DFT results

Zn2SiGeAs4 (I-4) / DFT (PBEsol) / transverse speed of sound in a polycrystal: 2.890 km/s / elastic Debye temperature: 342.0 K / energy of mixing from ZnGeAs2 and ZnSiAs2 in the I-42d structure: 0.242 meV/atom
SnSiGeO6 (P1) / DFT (PBE) / transverse speed of sound in a polycrystal: 2.295 km/s / elastic Debye temperature: 305.2 K
Sn4SrBa3O12 (Im-3m) / rigid-ion Morse (force field) / transverse speed of sound in a polycrystal: 3.623 km/s / elastic Debye temperature: 498.2 K
CuCoRu2 (Pmmm) / DFT (PBEsol) (remark: doubtful) / transverse speed of sound in a polycrystal: 3.307 km/s / elastic Debye temperature: 479.9 K
MgZnIn4S8 (F-43m) / SevenNet-0 (machine-learned potential) / transverse speed of sound in a polycrystal: 2.125 km/s / elastic Debye temperature: 252.0 K
FeZr2HfSc3Te2 (Pm) / MACE-MPA-0 (machine-learned potential) / transverse speed of sound in a polycrystal: 2.319 km/s / elastic Debye temperature: 277.0 K
ordered ThAs0.5P0.5 (P4/mmm) / DFT (PBEsol) / transverse speed of sound in a polycrystal: 2.155 km/s / elastic Debye temperature: 254.2 K
Na4SeSO8 (F222) / MACE-MPA-0 (machine-learned potential) / transverse speed of sound in a polycrystal: 2.687 km/s / elastic Debye temperature: 369.2 K
ordered Sn0.375Si0.125Ge0.5 (P-43m) / r2SCAN meta-GGA / transverse speed of sound in a polycrystal: 2.781 km/s / elastic Debye temperature: 306.7 K
Ni3Fe2TiO8 (C2/m) / CHGNet 0.3.0 (machine-learned potential) / transverse speed of sound in a polycrystal: 2.587 km/s / elastic Debye temperature: 391.1 K
ordered CdTe0.25Se0.75 (P-43m) / bond-order (force field) / transverse speed of sound in a polycrystal: 1.674 km/s / elastic Debye temperature: 181.6 K
Ga2Co5FeTi4 (Amm2) / SevenNet-0 (machine-learned potential) / transverse speed of sound in a polycrystal: 2.449 km/s / elastic Debye temperature: 350.3 K
SnTa12GeSi2 (Fm-3) / PET-OMAD-S (machine-learned potential) / transverse speed of sound in a polycrystal: 2.356 km/s / elastic Debye temperature: 305.9 K
Co3NiO6 (R3) / SevenNet-l3i5 (machine-learned potential) / transverse speed of sound in a polycrystal: 2.884 km/s / elastic Debye temperature: 462.1 K
Al4ZnMgS8 (F-43m) / DFT (PBEsol) / transverse speed of sound in a polycrystal: 3.681 km/s / elastic Debye temperature: 465.5 K
Be6P2BiAs (Fmm2) / DFT (PBE) / transverse speed of sound in a polycrystal: 3.441 km/s / elastic Debye temperature: 458.8 K